r²SCAN run on Co2ScC (P6222), 7.5 GPa finished: atomic volume = 10.9 Å3/atom